Computed values

At the r2SCAN+rVV10 level, the reaction O-H* + O-Zr(NEt2)3* → (O)2Zr(NEt2)2* + HNEt2 (later ligand exchange; following O-H* + Zr(NEt2)4 → O-Zr(NEt2)3* + HNEt2; the grafted Zr is bonded to one O of the surface) on amorphous SiO2 with 4.1 OH per nm² (1.45 nm² cell) (remark: may be largely strain; one patch of a glass that a learned potential made) shows a position of the slab's highest filled level on the vacuum scale following the reaction and release of any volatile product of -5.35 eV, a lowest unoccupied eigenvalue of the final-state slab (E_vac = 0, any gas-phase product removed) of -1.44 eV and an outward dipole of the supercell after the reaction and removal of any gaseous by-product, minus that of the pre-reaction surface of 0.00 e Å.
According to r2SCAN+rVV10, the reaction O-H* + Al(iBu)3 → O-Al(iBu)2* + isobutane (first ligand exchange) on hydroxylated α-Al2O3(0001), with 15.3 bridging OH per nm² (1.37 nm² cell) has a position of the slab's highest filled level on the vacuum scale following the reaction and release of any volatile product of -5.53 eV, a lowest unoccupied eigenvalue of the final-state slab (E_vac = 0, any gas-phase product removed) of -1.01 eV and an outward dipole of the supercell after the reaction and removal of any gaseous by-product, minus that of the pre-reaction surface of -0.48 e Å.
At the r2SCAN+rVV10 level, the etch step (*N)2(*NH)Si(OH) + HF(g) + HF(g) → (*N)(*NH)SiF(OH) + *NH + HF(g) (HF breaking the Si-N back bond (to *N), with a second HF as the proton's relay) on β-Si3N4(0001) with a mixed termination of 6.0 OH nm⁻² and 6.0 NH nm⁻² (1.50 nm² supercell) (remark: one edge is a state of the slab's back; the surface is metastable, as it has a lower form) shows an E_HOMO (slab, before reaction, vs. vacuum) of -6.62 eV, a slab conduction band minimum (CBM) including surface states, relative to vacuum, before reaction of -1.99 eV, a highest occupied eigenvalue of the reacted slab, referenced to the vacuum level, with no gas-phase products present of -6.41 eV and a lowest unoccupied eigenvalue of the reacted slab, referenced to the vacuum level, with no gas-phase products present of -1.77 eV.
According to r2SCAN+rVV10, the etch step (*Si)(*SiH)2Si• + NF3(g) → (*Si)(*SiH)2SiF + NF2(g) (the dangling bond taking F from NF3) on Si(110) with a single hydrogen atom chemisorbed on each first-layer silicon atom (1.25 nm² supercell) (remark: its k-points omit Γ, so the gap may be too wide) has an E_HOMO (slab, before reaction, vs. vacuum) of -5.07 eV, a slab conduction band minimum (CBM) including surface states, relative to vacuum, before reaction of -3.87 eV and a highest occupied eigenvalue of the reacted slab, referenced to the vacuum level, with no gas-phase products present of -5.45 eV.